DFT results

Si3I3Cl5 in No. 1 | rev-vdW-DF2 | theoretical density 2.83 g/cc | decomposition energy (negative if stable) 190 meV per atom
NaCuFe2Se4 in No. 4 | r2SCAN | net spin moment 0.00 Bohr magnetons per atom
Cu2MoTe4 in I-42m | r2SCAN+rVV10 | average volume per atom 27.6 Å³/atom
Mn15Ga3Sb2 in No. 139 | PBE | E_f -0.01 eV/atom
KAuO in I4/mmm | PBE | theoretical density 6.11 g/cc | atomization energy per atom 3.22 eV/atom
Tl2ZnF8 in No. 12 | r2SCAN+rVV10 | bulk elastic modulus 77 GPa
Na2PdF4 in No. 123 | r2SCAN+rVV10 | average volume per atom 13.4 Å³/atom
GdMnGe in No. 62 | r2SCAN | net spin moment 0.00 Bohr magnetons per atom